First-principles data

We ran OFR2 on Ti3Sn12S15PSe14 in P31m, trigonal and found that its calculated gap between filled and empty levels is 0.000 eV.

We ran hybrid DFT (HSE06) on Ru at the Ir position in RbIrTe2 in R-3m, rhombohedral (1 in 7) and found that its calculated gap between filled and empty levels is 0.851 eV, its net spin moment of the cell is 0.993 μB and its largest spin moment on one atom is 0.873 μB.

When a two-dimensional structure of tantalum(IV) telluride is calculated with hybrid DFT (HSE06), the calculated gap between filled and empty levels is 0.000 eV.

We ran DFT (PBEsol) on S at the Te position in Cd2HgSe2Te in P3m1, trigonal (1 in 4) and found that its calculated gap between filled and empty levels is 0.000 eV.

We ran hybrid DFT (HSE06) on Nb at the Ga position in digallium pentatelluride in I4/m, tetragonal (25% Nb) (remark: doubtful: the moment doesn't fit the electron count, so bands are partly filled on this k-mesh) and found that its calculated gap between filled and empty levels is 0.000 eV, its net spin moment of the cell is 1 μB and its largest spin moment on one atom is 0.766 μB.

We ran r²SCAN+rVV10 on AgCuHgSnS4 in I-4 and found that its calculated gap between filled and empty levels is 0.018 eV.

We ran DFT (PBEsol) on Sb at the P position (next to 3 Al and 1 In) in In5AlP2As4 in P3m1, trigonal (1 in 8) and found that its calculated gap between filled and empty levels is 0.050 eV.

When Au at the Hg position (site 3 of 3) in Cd2Hg3Zn2Te7 in P1, triclinic (1 in 6) is calculated with optB88-vdW, the calculated gap between filled and empty levels is 0.000 eV.